r2SCAN with semicore states run on amorphous InGaZnO4, O atom (bonded to 2 In and 1 Zn at 2.04 to 2.10 Å), defect-free, quenched sample 5 (remark: such values missed their lab check; a learned potential made the glass) finished: quadrupole coupling C_Q of ¹⁷O = 3.81 MHz
r2SCAN run on non-crystalline In–Ga–Zn oxide with [In]:[Ga]:[Zn] = 2:3:1, O atom (bonded to 3 Ga and 1 Zn; 2.66 Å from the defect) at interstitial H (charge -1; as H on metal; nearest metals Zn at 1.6 Å, Ga at 2.6 Å, Ga at 2.7 Å, Ga at 3.1 Å and Ga at 3.1 Å) (remark: such values missed their lab check; a learned potential made the glass; usually not the lowest form at this charge) finished: quadrupole coupling C_Q of ¹⁷O = -3.27 MHz, field-gradient asymmetry η = 0.82
HSE06 on r2SCAN geometries run on non-crystalline In–Ga–Zn oxide with [In]:[Ga]:[Zn] = 3:1:1, O atom (bonded to 2 In and 1 Zn; 2.73 Å from the defect) at an O vacancy holding two H (charge 0; as two H on metals; the missing O was bonded to 2 In and 2 Zn; nearest metals Zn at 1.9 Å, In at 2.2 Å, Zn at 2.5 Å, In at 2.5 Å and Zn at 3.0 Å) (remark: such values missed their lab check; a learned potential made the glass; the sign means little, as η is near 1) finished: quadrupole coupling C_Q of ¹⁷O = 3.26 MHz
LAK on r2SCAN geometries run on non-crystalline In–Ga–Zn oxide with [In]:[Ga]:[Zn] = 1:3:6, O atom (bonded to 1 In, 1 Ga and 1 Zn; 2.85 Å from the defect) at an O vacancy holding one H (charge +1; as H on metal; the missing O was bonded to 1 Ga and 3 Zn; nearest metals Ga at 1.7 Å, Zn at 2.1 Å, Zn at 2.4 Å, Zn at 2.8 Å and Zn at 3.3 Å) (remark: such values missed their lab check; a learned potential made the glass) finished: quadrupole coupling C_Q of ¹⁷O = 5.28 MHz